First-principles data

At the r2SCAN level, a pair made of hafnium-site barium and fluorine at an interstitial site in monoclinic hafnia [#14] (minimum-energy configuration at every charge state) (remark: not checked against measurements) shows a relaxation volume of the defect with charge -1, electron chemical potential at the VBM of 18.9 Å^3, a relaxation volume at charge -1, Fermi level at the bottom of the conduction band of 18.1 Å^3, a dE_f/dε_∥ ((001) biaxial strain, tension positive, charge state -1, E_F = E_VBM) of -463 meV/% and a formation energy strain slope, uniaxial tension ∥ [100], q = -1, E_F − E_VBM = 0 of -123 meV/%.

At the DD-PBE0 on HSE06 geometries level, a pair made of oxygen-site sulfur and silicon-site zirconium in alpha-quartz silica (charge -1, spin 1/2, about C1 symmetry, nucleus: O with 2 Si at 1.61 to 1.62 Å, 3.49 Å from the atom with the most spin) shows a ¹⁷O isotropic hyperfine coupling constant of -9.65 MHz, a uniaxial hyperfine constant b of the oxygen-17 nucleus (A∥ = a + 2b) of -0.85 MHz, a ¹⁷O quadrupolar coupling constant C_Q of -5.59 MHz and a spin-up minus spin-down electron count in the atom's Voronoi cell of 0.023 electrons.